Simulation summary

When HfZrTiN [Cm, No. 8] (1 + 1 superlattice) is calculated with DFT-r2SCAN, the mean nearest-neighbor distance dNN(Zr) is 2.281 Å and the mean nearest-neighbor distance dNN(Ti) is 2.119 Å.